Computed values

compound & space group & theory & result \\
\hline
Ba$_{3}$Cu$_{2}$Sc$_{2}$O$_{5}$S$_{2}$ & #139 & DFT (r2SCAN) & bandgap pressure coefficient α$_{P}$ -6.8 meV/GPa; computed band gap volume deformation potential 0.61 eV; computed dE_g^dir/d ln V 0.60 eV; modulus of hydrostatic compression 89.0 GPa \\
Li$_{3}$AlMo$_{2}$O$_{6}$(AsO$_{4}$)$_{2}$ & #2 & DFT (r2SCAN) & bandgap pressure coefficient α$_{P}$ 11.7 meV/GPa; computed band gap volume deformation potential -0.93 eV; computed dE_g^dir/d ln V -0.93 eV; modulus of hydrostatic compression 79.7 GPa \\
LaYO$_{2}$Se & #11 & DFT (r2SCAN) & bandgap pressure coefficient α$_{P}$ 4.0 meV/GPa; computed band gap volume deformation potential -0.33 eV; computed dE_g^dir/d ln V -0.39 eV; modulus of hydrostatic compression 81.4 GPa \\
Ca$_{3}$Zr$_{2}$O$_{7}$ & #63 & DFT (r2SCAN) & bandgap pressure coefficient α$_{P}$ 9.4 meV/GPa; computed band gap volume deformation potential -1.37 eV; computed dE_g^dir/d ln V -1.37 eV; modulus of hydrostatic compression 145 GPa \\
KCd$_{4}$V$_{3}$O$_{12}$ & #9 & DFT (r2SCAN) & bandgap pressure coefficient α$_{P}$ 10.9 meV/GPa; computed band gap volume deformation potential -1.01 eV; computed dE_g^dir/d ln V -1.45 eV; modulus of hydrostatic compression 92.9 GPa \\
CsCeMnO$_{3}$ & #63 & r²SCAN+U & bandgap pressure coefficient α$_{P}$ 69.9 meV/GPa; computed band gap volume deformation potential -2.76 eV; computed dE_g^dir/d ln V -2.76 eV; normalized volume derivative of the magnetic moment, (V/M)(dM/dV) 0.06; modulus of hydrostatic compression 39.5 GPa \\
CuScSnSeS$_{2}$ & #63 & DFT (r2SCAN) & bandgap pressure coefficient α$_{P}$ -42.5 meV/GPa; computed band gap volume deformation potential 2.43 eV; computed dE_g^dir/d ln V -1.19 eV; modulus of hydrostatic compression 57.2 GPa \\
Ba2Ta6O15(TeO3)2 & C2/m & DFT (r2SCAN) & bandgap pressure coefficient α$_{P}$ 22.2 meV/GPa; computed band gap volume deformation potential -3.13 eV; computed dE_g^dir/d ln V -3.61 eV; modulus of hydrostatic compression 141 GPa \\
Ga1 La3 O1 S5 & #62 & DFT (r2SCAN) & bandgap pressure coefficient α$_{P}$ -23.1 meV/GPa; computed band gap volume deformation potential 1.74 eV; computed dE_g^dir/d ln V 1.74 eV; modulus of hydrostatic compression 75.1 GPa \\
SrC$_{4}$O$_{4}$·3H$_{2}$O & #2 & r²SCAN+rVV10 & bandgap pressure coefficient α$_{P}$ -35.9 meV/GPa; computed band gap volume deformation potential 1.45 eV; computed dE_g^dir/d ln V 0.55 eV; modulus of hydrostatic compression 40.3 GPa \\
AgOF$_{2}$ & #5 & r²SCAN+rVV10 & bandgap pressure coefficient α$_{P}$ 156 meV/GPa; computed band gap volume deformation potential -1.83 eV; computed dE_g^dir/d ln V -1.88 eV; normalized volume derivative of the magnetic moment, (V/M)(dM/dV) 0.08; modulus of hydrostatic compression 11.8 GPa \\
Sr$_{2}$B$_{2}$O$_{5}$ & #14 & DFT (r2SCAN) & bandgap pressure coefficient α$_{P}$ 77.9 meV/GPa; computed band gap volume deformation potential -5.65 eV; computed dE_g^dir/d ln V -5.65 eV; modulus of hydrostatic compression 72.6 GPa \\